formula & symmetry & functional & remark & result \\
\hline
Fe5NiAl6 & Cmmm & PET-OMat-S (machine-learned potential) & - & G$_{H}$ 84.30 GPa; Young's modulus (Voigt–Reuss–Hill average) 216.3 GPa; Voigt-Reuss-Hill Poisson ratio ν$_{VRH}$ 0.283; isotropic aggregate V$_{P}$ 6.905 km/s; polycrystalline transverse sound velocity 3.800 km/s; Debye characteristic temperature from elastic data 553.1 K \\
Zr$_{7}$TiCo$_{2}$Ag$_{6}$ & I4mm, No. 107 & EAM (force field) & - & G$_{H}$ 33.47 GPa; Young's modulus (Voigt–Reuss–Hill average) 91.76 GPa; max. Γ phonon freq. (computed cell) 253.9 cm-1; energy of mixing ΔE$_{mix}$ (reference states: Ti$_{4}$CoAg$_{3}$ and Zr$_{4}$CoAg$_{3}$, both in space group P4/mmm) -3.344 meV per atom; Voigt-Reuss-Hill Poisson ratio ν$_{VRH}$ 0.371; isotropic aggregate V$_{P}$ 4.530 km/s \\
CoNiCuAl & F$\bar{4}$3m, No. 216 & MACE-MPA-0 (machine-learned potential) & - & G$_{H}$ 61.73 GPa; Young's modulus (Voigt–Reuss–Hill average) 165.0 GPa; elastic stiffness c11 196.9 GPa; elastic stiffness c12 153.8 GPa; elastic stiffness c44 120.6 GPa; Voigt-Reuss-Hill Poisson ratio ν$_{VRH}$ 0.336 \\
Cd$_{3}$Hg$_{2}$S$_{2}$Te$_{3}$ & R3m, No. 160 & Stillinger-Weber (force field) & - & G$_{H}$ 20.86 GPa; Young's modulus (Voigt–Reuss–Hill average) 54.74 GPa; elastic stiffness c11 77.15 GPa; elastic stiffness c12 34.41 GPa; elastic stiffness c13 32.27 GPa; elastic stiffness c33 84.59 GPa \\
TaV$_{3}$Pt$_{8}$Ni$_{4}$ & I222, No. 23 & MACE-MPA-0 (machine-learned potential) & - & G$_{H}$ 102.5 GPa; Young's modulus (Voigt–Reuss–Hill average) 270.8 GPa; max. Γ phonon freq. (computed cell) 205.0 cm-1; energy of mixing ΔE$_{mix}$ (reference states: TaPt$_{2}$Ni and VPt$_{2}$Ni, both in space group I$\bar{4}$m2) 16.54 meV per atom; Voigt-Reuss-Hill Poisson ratio ν$_{VRH}$ 0.321; isotropic aggregate V$_{P}$ 4.985 km/s \\
Rb$_{2}$KTaNb$_{2}$O$_{9}$ & P3m1, No. 156 & GGA-PBEsol & - & G$_{H}$ 35.28 GPa; Young's modulus (Voigt–Reuss–Hill average) 96.75 GPa; elastic stiffness c11 235.3 GPa; elastic stiffness c12 90.20 GPa; elastic stiffness c13 59.55 GPa; elastic stiffness c33 238.1 GPa \\
Cu$_{2}$HgGeS$_{3}$Te & Cm, No. 8 & PET-MAD-S 1.6 (machine-learned potential) & - & G$_{H}$ 23.91 GPa; Young's modulus (Voigt–Reuss–Hill average) 63.65 GPa; Voigt-Reuss-Hill Poisson ratio ν$_{VRH}$ 0.331; isotropic aggregate V$_{P}$ 4.002 km/s; polycrystalline transverse sound velocity 2.012 km/s; Debye characteristic temperature from elastic data 240.0 K \\
MgLuAlO4 & R3m & GGA-PBEsol & - & G$_{H}$ 73.60 GPa; Young's modulus (Voigt–Reuss–Hill average) 191.8 GPa; elastic stiffness c11 252.0 GPa; elastic stiffness c12 116.3 GPa; elastic stiffness c13 116.0 GPa \\
CdSc$_{2}$In & C2/m, No. 12 & PET-MAD-S 1.6 (machine-learned potential) & - & G$_{H}$ 33.45 GPa; Young's modulus (Voigt–Reuss–Hill average) 85.85 GPa; Voigt-Reuss-Hill Poisson ratio ν$_{VRH}$ 0.283; isotropic aggregate V$_{P}$ 4.305 km/s; polycrystalline transverse sound velocity 2.367 km/s; Debye characteristic temperature from elastic data 280.1 K \\
Y3Sc2InN6 & Cmmm & SevenNet-0 (machine-learned potential) & - & G$_{H}$ 93.72 GPa; Young's modulus (Voigt–Reuss–Hill average) 239.1 GPa; Voigt-Reuss-Hill Poisson ratio ν$_{VRH}$ 0.275; isotropic aggregate V$_{P}$ 7.301 km/s; polycrystalline transverse sound velocity 4.065 km/s; Debye characteristic temperature from elastic data 565.2 K \\
Mo2RhNi & I4/mmm & MACE-MPA-0 (machine-learned potential) & - & G$_{H}$ 107.8 GPa; Young's modulus (Voigt–Reuss–Hill average) 283.0 GPa; elastic stiffness c11 336.7 GPa; elastic stiffness c12 236.7 GPa; elastic stiffness c13 177.6 GPa; elastic stiffness c33 411.5 GPa \\
ordered ZnTe$_{0.6}$Se$_{0.4}$ & C2, No. 5 & Stillinger-Weber (force field) & - & G$_{H}$ 29.77 GPa; Young's modulus (Voigt–Reuss–Hill average) 78.42 GPa; max. Γ phonon freq. (computed cell) 314.8 cm-1; Voigt-Reuss-Hill Poisson ratio ν$_{VRH}$ 0.317; isotropic aggregate V$_{P}$ 4.487 km/s; polycrystalline transverse sound velocity 2.322 km/s \\
Sc$_{4}$Hf$_{3}$TiIr$_{6}$ & Cm, No. 8 & PET-MAD-S 1.6 (machine-learned potential) & - & G$_{H}$ 61.20 GPa; Young's modulus (Voigt–Reuss–Hill average) 161.4 GPa; max. Γ phonon freq. (computed cell) 284.7 cm-1; energy of mixing ΔE$_{mix}$ (reference states: Sc$_{2}$Hf$_{2}$Ir$_{3}$ and Sc$_{2}$Ti$_{2}$Ir$_{3}$, both in space group R$\bar{3}$m) 5.937 meV per atom; Voigt-Reuss-Hill Poisson ratio ν$_{VRH}$ 0.318; isotropic aggregate V$_{P}$ 4.340 km/s \\
Ba$_{2}$MgSn$_{6}$ & P$\bar{3}$m1, No. 164 & GGA-PBEsol & - & G$_{H}$ 17.28 GPa; Young's modulus (Voigt–Reuss–Hill average) 45.64 GPa; elastic stiffness c11 61.31 GPa; elastic stiffness c12 34.46 GPa; elastic stiffness c13 28.52 GPa; elastic stiffness c33 77.18 GPa \\
ScBiO$_{4}$ & Cmmm, No. 65 & GGA-PBEsol & - & G$_{H}$ 72.83 GPa; Young's modulus (Voigt–Reuss–Hill average) 189.6 GPa; Voigt-Reuss-Hill Poisson ratio ν$_{VRH}$ 0.301; isotropic aggregate V$_{P}$ 6.119 km/s; polycrystalline transverse sound velocity 3.262 km/s; Debye characteristic temperature from elastic data 463.2 K \\
Zr$_{3}$Ti$_{2}$Al$_{3}$ & C2, No. 5 & EAM (force field) & - & G$_{H}$ 16.33 GPa; Young's modulus (Voigt–Reuss–Hill average) 46.05 GPa; max. Γ phonon freq. (computed cell) 253.1 cm-1; energy of mixing ΔE$_{mix}$ (reference states: Ti$_{5}$Al$_{3}$ and Zr$_{5}$Al$_{3}$, both in space group Fmmm) -29.64 meV per atom; Voigt-Reuss-Hill Poisson ratio ν$_{VRH}$ 0.410; isotropic aggregate V$_{P}$ 4.792 km/s \\
Zn$_{3}$Al$_{4}$Ga & R$\bar{3}$m, No. 166 & HISS & doubtful: the k-mesh, or the interpolation on it, may be too coarse & G$_{H}$ 49.69 GPa; Young's modulus (Voigt–Reuss–Hill average) 123.9 GPa; elastic stiffness c11 145.5 GPa; elastic stiffness c12 38.35 GPa; elastic stiffness c13 58.83 GPa; elastic stiffness c33 131.2 GPa \\
Rb$_{2}$NaP & P6$_{3}$/mmc, No. 194 & GGA-PBEsol & - & G$_{H}$ 9.38 GPa; Young's modulus (Voigt–Reuss–Hill average) 23.49 GPa; elastic stiffness c11 32.21 GPa; elastic stiffness c12 12.14 GPa; elastic stiffness c13 9.85 GPa \\
MgSc$_{2}$Si$_{2}$ & P4/mbm, No. 127 & PET-OMat-S (machine-learned potential) & - & G$_{H}$ 56.69 GPa; Young's modulus (Voigt–Reuss–Hill average) 139.7 GPa; elastic stiffness c11 152.1 GPa; elastic stiffness c12 39.28 GPa; elastic stiffness c13 71.78 GPa; elastic stiffness c33 113.0 GPa \\
Mg$_{2}$AgGaSe$_{4}$ & I$\bar{4}$2m, No. 121 & r²SCAN & - & G$_{H}$ 17.71 GPa; Young's modulus (Voigt–Reuss–Hill average) 47.80 GPa; elastic stiffness c11 69.33 GPa; elastic stiffness c12 46.33 GPa; elastic stiffness c13 45.71 GPa; elastic stiffness c33 62.58 GPa \\
Cd$_{3}$Zn$_{3}$Se$_{5}$Te & Cm, No. 8 & PET-MAD-S 1.6+D3(BJ) (machine-learned potential) & - & G$_{H}$ 20.14 GPa; Young's modulus (Voigt–Reuss–Hill average) 53.66 GPa; Voigt-Reuss-Hill Poisson ratio ν$_{VRH}$ 0.332; isotropic aggregate V$_{P}$ 3.786 km/s; polycrystalline transverse sound velocity 1.899 km/s; Debye characteristic temperature from elastic data 213.6 K \\
BaAg$_{2}$SiSTe$_{3}$ & P1, No. 1 & SevenNet-0 (machine-learned potential) & - & G$_{H}$ 7.63 GPa; Young's modulus (Voigt–Reuss–Hill average) 20.65 GPa; Voigt-Reuss-Hill Poisson ratio ν$_{VRH}$ 0.354 \\
Sr$_{2}$ZrMnO$_{6}$ & Fm$\bar{3}$m, No. 225 & HSE & not the ground state & G$_{H}$ 112.0 GPa; Young's modulus (Voigt–Reuss–Hill average) 279.2 GPa; elastic stiffness c11 361.6 GPa; elastic stiffness c12 94.57 GPa; elastic stiffness c44 99.57 GPa; largest single-site spin moment (m$_{max}$) 2.707 μ_B \\
CsKH$_{2}$Br$_{4}$ & I422, No. 97 & vdW-DF3-opt2 & - & G$_{H}$ 4.93 GPa; Young's modulus (Voigt–Reuss–Hill average) 13.22 GPa; max. Γ phonon freq. (computed cell) 903.9 cm-1; energy of mixing ΔE$_{mix}$ (reference states: KHBr$_{2}$ and CsHBr$_{2}$, both in space group I4/mcm) 16.32 meV per atom; Voigt-Reuss-Hill Poisson ratio ν$_{VRH}$ 0.340 \\
SnPbSb$_{2}$O$_{4}$Cl$_{2}$ & Amm2, No. 38 & MACE-MPA-0 (machine-learned potential) & - & G$_{H}$ 19.22 GPa; Young's modulus (Voigt–Reuss–Hill average) 49.98 GPa; max. Γ phonon freq. (computed cell) 550.5 cm-1; Voigt-Reuss-Hill Poisson ratio ν$_{VRH}$ 0.300; isotropic aggregate V$_{P}$ 3.356 km/s; polycrystalline transverse sound velocity 1.793 km/s \\
Ga$_{2}$AlInTeSeS$_{2}$ & Cm, No. 8 & PET-OMat-S+D3(BJ) (machine-learned potential) & - & G$_{H}$ 18.44 GPa; Young's modulus (Voigt–Reuss–Hill average) 46.00 GPa; max. Γ phonon freq. (computed cell) 405.3 cm-1; energy of mixing ΔE$_{mix}$ (reference states: Ga$_{2}$AlInSe$_{2}$S$_{2}$ and Ga$_{2}$AlInTe$_{2}$S$_{2}$, both in space group P3m1) 1.209 meV per atom; Voigt-Reuss-Hill Poisson ratio ν$_{VRH}$ 0.247 \\
Pb$_{4}$Sn$_{4}$Se$_{2}$TeS$_{5}$ & Pm, No. 6 & PET-OMat-S (machine-learned potential) & - & G$_{H}$ 13.94 GPa; Young's modulus (Voigt–Reuss–Hill average) 35.29 GPa; max. Γ phonon freq. (computed cell) 214.3 cm-1; energy of mixing ΔE$_{mix}$ (reference states: Pb$_{2}$Sn$_{2}$SeTe$_{3}$ and Pb$_{2}$Sn$_{2}$SeS$_{3}$, both in space group R3m) 10.68 meV per atom; Voigt-Reuss-Hill Poisson ratio ν$_{VRH}$ 0.266; isotropic aggregate V$_{P}$ 2.603 km/s \\
CeSn3S8 & Pm-3m & SevenNet-0 (machine-learned potential) & - & G$_{H}$ 8.88 GPa; Young's modulus (Voigt–Reuss–Hill average) 25.58 GPa; max. Γ phonon freq. (computed cell) 250.6 cm-1; Voigt-Reuss-Hill Poisson ratio ν$_{VRH}$ 0.441; isotropic aggregate V$_{P}$ 4.245 km/s; polycrystalline transverse sound velocity 1.380 km/s \\
Mo$_{4}$Pd$_{3}$Pt$_{5}$ & C2, No. 5 & EAM (force field) & - & G$_{H}$ 33.29 GPa; Young's modulus (Voigt–Reuss–Hill average) 94.36 GPa; max. Γ phonon freq. (computed cell) 206.7 cm-1; energy of mixing ΔE$_{mix}$ (reference states: MoPt$_{2}$ and MoPd$_{2}$, both in space group Immm) 15.18 meV per atom; Voigt-Reuss-Hill Poisson ratio ν$_{VRH}$ 0.417; isotropic aggregate V$_{P}$ 3.951 km/s \\
Mg$_{2}$Cd$_{2}$S$_{3}$Se & Cm, No. 8 & PET-OMat-S (machine-learned potential) & - & G$_{H}$ 17.42 GPa; Young's modulus (Voigt–Reuss–Hill average) 46.92 GPa; Voigt-Reuss-Hill Poisson ratio ν$_{VRH}$ 0.347; isotropic aggregate V$_{P}$ 4.509 km/s; polycrystalline transverse sound velocity 2.183 km/s; Debye characteristic temperature from elastic data 248.2 K \\
Li2BaAsP & Fmm2 & GGA-PBEsol & - & G$_{H}$ 39.09 GPa; Young's modulus (Voigt–Reuss–Hill average) 90.86 GPa; energy of mixing ΔE$_{mix}$ (reference states: Li$_{2}$BaAs$_{2}$ and Li$_{2}$BaP$_{2}$, both in space group I4/mmm) 8.163 meV per atom; Voigt-Reuss-Hill Poisson ratio ν$_{VRH}$ 0.162; isotropic aggregate V$_{P}$ 4.833 km/s; polycrystalline transverse sound velocity 3.069 km/s \\
LaFeAl$_{2}$O$_{6}$ & R3, No. 146 & PET-OMat-S (machine-learned potential) & not the ground state & G$_{H}$ 99.33 GPa; Young's modulus (Voigt–Reuss–Hill average) 250.4 GPa; elastic stiffness c11 342.2 GPa; elastic stiffness c12 118.6 GPa; elastic stiffness c13 86.98 GPa; elastic stiffness c33 303.8 GPa \\